Simulation summary

formula; system; theory; result
gaseous HfS2; name: hafnium disulfide; ωB97X-D3(BJ); "distance between the central Hf atom and a coordinating S atom 2.202 Å; ∠S–Hf–S 113 degrees"
gaseous Hf(SH)4; name: tetrakis(sulfanyl)hafnium; ωB97X-D3(BJ); "distance between the central Hf atom and a coordinating S atom 2.412 Å; S-Hf-S bond angle (min.) 109 degrees; widest angle at hafnium between two Hf–S bonds 110 degrees"
gaseous Hf(SH)⁻; singlet, rearranged, anion of: (sulfanyl)hafnium; ωB97X-D3(BJ); hafnium–sulfur distance 2.242 Å
gaseous Hf(SH)2⁻; doublet, anion of: bis(sulfanyl)hafnium; ωB97X-D3(BJ); "distance between the central Hf atom and a coordinating S atom 2.443 Å; ∠S–Hf–S 164 degrees"